First-principles data

| crystal | space group | system | theory | remark | substitution energy [eV] |
|---|---|---|---|---|---|
| trigonal Ge2PbC3 | P3m1 | Sn on the Ge site (site 2 of 2), sublattice concentration 1/8 | MACE-MPA-0 (machine-learned potential) | doubtful: it relaxed to a cell whose proportions differ from the given one's by over 8% | 0.7 |
| rhombohedral CoNiSi4 | R-3m | Pt on the Ni site, sublattice concentration 1/4 | DFT-PBEsol | - | 0.2 |